Simulation summary

atomic O adsorbed on Ru(0001) precovered with 1.3 chd per nm², 1.59 nm² cell, chd: 1,3-cyclohexadiene
functional: optB88-vdW//rev-vdW-DF2
remark: the same calculation in rev-vdW-DF2 missed its lab check on clean surfaces; the search may have missed a lower arrangement of the layer
E_f (vs. H2O(g), H2(g)): -0.67 eV

CH3NCH adsorbed on the Mo (111) facet
functional: RPBE//rev-vdW-DF2
remark: the same calculation in rev-vdW-DF2 missed its lab check
energy of formation from CH4(g), NH3(g) and H2(g): 2.51 eV

interstitial Cl in a-InGaZnO4 at a reduced density of 5.53 g/cm³, average over sites, Fermi energy at the conduction band bottom, with respect to ½Cl2
functional: HSE06 (relaxed in HSE06)
remark: a learned potential made the glass; not checked against measurements
formation energy of the defect in the -1 charge state: -1.09 eV